We ran PBE0-D3(BJ)//ωB97X-D3(BJ) on the gas-phase dissociative electron attachment e⁻ + Re(OMe) → Re + OCH3⁻ (remark: not checked against measurements) and found that its thermochemical threshold at 0 K is 1.42 eV.